Simulation summary

formula; space group; case; theory; ⟨d_NN⟩ [angstrom]; distance between the top and bottom atomic planes of the slab [angstrom]; smallest interatomic separation [angstrom]
rhombohedral Ba₂PtCu; R3m; (11-20) facet, 4.4 Å thick; DFT (r2SCAN); 2.742; 2.842; 2.447